Simulation summary

At the TASK level, an O vacancy near the SiO₂/Si₃N₄ interface (a-Si₃N₄ side, 0.2 Å from interface 1, site with 2 Si nearest neighbors) (remark: one site in one model; the carrier is trapped on other atoms nearby; the same calculation in HSE06 missed its lab check) shows a thermodynamic transition level ε(0/-1) relative to the valence band maximum of amorphous Si₃N₄ of 3.08 eV.